According to DFT-HSE06, the complex formed by a Cl atom occupying a C lattice site and a vanadium atom occupying a Si lattice site in 4H-SiC (4H polytype, charge 0, spin 1, on the quasi-cubic site of C and the quasi-cubic site of Si, about Cs symmetry, nucleus: Si with 4 C at 1.85 to 1.93 Å, 2.7 Å from the atom with the most spin) has a N↑ − N↓ in the atom's Voronoi cell of 0.016 electrons, a PAW-sphere s spin population of the atom of 0.003 electrons and a d-projected spin magnetization within the atom's PAW sphere of 0.006 electrons. At the r2SCAN on HSE06 geometries level, the La–Li complex (La<sub>Hf</sub>–Li<sub>i</sub>) in monoclinic HfO<sub>2</sub> (P2<sub>1</sub>/c) (charge +1, spin 1/2, about C1 symmetry, nucleus: La with 7 O at 2.23 to 2.47 Å, part of the defect, 4.44 Å from the atom with the most spin) shows a N↑ − N↓ in the atom's Voronoi cell of 0.013 electrons.